DFT results

Calculations on bulk ZnTe (F-43m) in which 1.56% of the zinc sites are occupied by indium (impurity density 2.8×10²⁰ cm⁻³) (periodic array of neutral dopants, at the undoped r2SCAN+rVV10 lattice, no spin-orbit coupling) with r²SCAN (remark: not checked against measurements; its carriers are neither clearly free nor bound) yield a computed mean energy of the majority-spin In s level in the gap above the valence band edge of 1.76 eV, a computed lower edge of the majority-spin In s in-gap level relative to the valence band maximum of 1.52 eV, a computed E_top of the majority-spin In s gap level − E_VBM of 1.82 eV, a filling of the majority-spin indium s level in the gap of 94 % and a fraction of the majority-spin In s in-gap state localized on In of 35 %.